Simulation summary

compound  space group  system  functional  result
ordered Pt2Si0.25Ge0.75  I4/mmm  -  PET-OMat-S (machine-learned potential)  elastic constant C44 51.06 GPa; maximum phonon frequency at Γ (simulation cell) 345.1 1/cm; mixing energy relative to Pt2Si and Pt2Ge in the I4/mmm structure 2.958 meV atom⁻¹
LuScTi2O7  C2  vanadium atom occupying a Ti lattice site, V doping level: 25%  GGA-PBEsol  total spin moment ms of the cell 1 μ_B; maximum site-projected spin moment 0.837 μ_B